Computed values

Within DFT-PBE, Ir₅CoAl₆ (Cmmm) (uniaxial strain ε = +2% along [100]) is found to have a maximum distance from Co to its first-shell neighbors of 2.599 angstrom and a mean ε_trans of -0.496 %.

Fe₅Co₃Ni₂ (Cmmm) (biaxially strained by +2% in the (001) plane) was studied in DFT-PBEsol, where its maximum distance from Co to its first-shell neighbors equals 2.616 angstrom and its ε_⊥ (normal to the (001) plane) equals -3.421 %.

Within DFT-PBEsol, monoclinic CoSb2 (P21/c) (+2.4% uniaxial strain along [100]) is found to have a maximum distance from Co to its first-shell neighbors of 2.587 angstrom and a mean ε_trans of -0.639 %.

Within DFT-PBE, RuCo₄Si₁₀ (Immm) (biaxially strained by +1.5% in the (001) plane) is found to have a maximum distance from Co to its first-shell neighbors of 2.350 angstrom and an ε_⊥ (normal to the (001) plane) of -1.888 %.